1. gaseous S(OMe)2⁺, doublet, cation of: dimethoxosulfur: ωB97X-D3(BJ) shortest centre–ligand S–O bond distance 1.532 angstrom, longest S–O distance from the central atom to a ligand 1.558 angstrom, O-S-O bond angle 104 deg